Simulation summary

Crystal; Space group; System; Theory; Remark; Result
Ta3Ag2 intermetallic; #139; -; r²SCAN+rVV10; -; D(E) averaged from about 0.2 eV below to about 0.2 eV above EF 0.568 states/eV per atom
Yb2Co3NiSi4; C222; -; BEEF-vdW; -; D(E) averaged from about 0.2 eV below to about 0.2 eV above EF 0.516 states/eV per atom
WZnAl2; I-4m2; -; BEEF-vdW; -; "D(E) averaged from about 0.2 eV below to about 0.2 eV above EF 0.147 states/eV per atom; Voigt–Reuss–Hill shear modulus 103.6 GPa; Young's modulus E in the Hill approximation 251.6 GPa; elastic stiffness c11 256.7 GPa; elastic stiffness c12 124.2 GPa; elastic stiffness c13 68.60 GPa"
indium gold antimonide (InAuSb); #216; -; MS2; -; "D(E) averaged from about 0.2 eV below to about 0.2 eV above EF 0.545 states/eV per atom; average electron speed at the Fermi level 8.086 10⁵ m/s"
Sc3Pd2In4 intermetallic; #174; -; LAK; -; D(E) averaged from about 0.2 eV below to about 0.2 eV above EF 0.310 states/eV per atom
Hf4MnCu intermetallic; #123; -; AM05; -; "D(E) averaged from about 0.2 eV below to about 0.2 eV above EF 1.282 states/eV per atom; electron spin polarization in an energy window around EF -20.61 %; max. atomic spin moment ms 0.390 Bohr magnetons"
In2Ge; Fm-3m; -; rSCAN; doubtful; "D(E) averaged from about 0.2 eV below to about 0.2 eV above EF 0.229 states/eV per atom; average electron speed at the Fermi level 8.914 10⁵ m/s"
Ta3SnC; Cmcm; -; r²SCAN; -; "D(E) averaged from about 0.2 eV below to about 0.2 eV above EF 0.530 states/eV per atom; Voigt–Reuss–Hill shear modulus 63.39 GPa; Young's modulus E in the Hill approximation 171.2 GPa; isotropic Poisson ratio (VRH) 0.350; aggregate compressional wave velocity VP 4.441 km/s; transverse wave speed cT in a polycrystalline solid 2.134 km/s"
lead cadmium tin selenide (PbCdSn2Se4); #139; constrained to the PbCdSn2S4 lattice; SCAN+rVV10; -; D(E) averaged from about 0.2 eV below to about 0.2 eV above EF 0.064 states/eV per atom
delta′-Ti2N; -; ε_biax = +1.5% in the (110) plane; r²SCAN; -; "D(E) averaged from about 0.2 eV below to about 0.2 eV above EF 0.419 states/eV per atom; strain energy 4.983 meV atom⁻¹; average of the two in-plane principal stresses (tension taken as positive) 4.393 GPa"
HfWCN; P3m1; -; r²SCAN; -; D(E) averaged from about 0.2 eV below to about 0.2 eV above EF 0.304 states/eV per atom
Pd2CuSn4 intermetallic; #166; -; optB88-vdW; -; D(E) averaged from about 0.2 eV below to about 0.2 eV above EF 0.378 states/eV per atom